DFT results

Within r2SCAN, Hf at the Σ3 (111)[1-10] symmetric tilt grain boundary in fcc Cu (one solute atom per 0.66 nm²) (remark: not checked against measurements) is found to have a free-surface segregation energy from a substitutional site in bulk Cu (negative if bound) (solute at its most stable site on either fracture surface) of -0.11 eV. Ni at the coincidence interface of Cu(111) with Si-terminated 3C-SiC(111) (one solute atom per 0.72 nm², matched at 13:9 surface cells, rotated by 13.9°, SiC strained by -1.4% and -1.4%) was studied in r2SCAN (remark: not checked against measurements; an idealized interface, with no sites tried inside the SiC; the conductor would break within itself first; includes a transfer of charge that parted faces wouldn't have), where its free-surface segregation energy from a substitutional site in bulk Cu (negative if bound) (solute on the SiC fracture surface) equals 0.22 eV. Within r2SCAN, Co at the Cu(111)/B1-TaN(111) CSL interface (Ta termination) (one solute atom per 0.72 nm², matched at 13:9 surface cells, rotated by 13.9°, TaN strained by -2.3% and -2.3%) (remark: not checked against measurements; an idealized interface, with no sites tried inside the TaN; the partner has distorted; the conductor would break within itself first) is found to have a free-surface segregation energy from a substitutional site in bulk Cu (negative if bound) (solute on the TaN fracture surface) of -0.43 eV. Zn at the Cu(111)/TiN(111) coincidence interface with Ti-terminated TiN (one solute atom per 0.66 nm², matched at 4:3 surface cells, rotated by 30°, TiN strained by -2.4% and -2.4%) was studied in r2SCAN (remark: not checked against measurements; an idealized interface, with no sites tried inside the TiN; the conductor would break within itself first), where its free-surface segregation energy from a substitutional site in bulk Cu (negative if bound) (solute on the Cu fracture surface) equals -0.25 eV.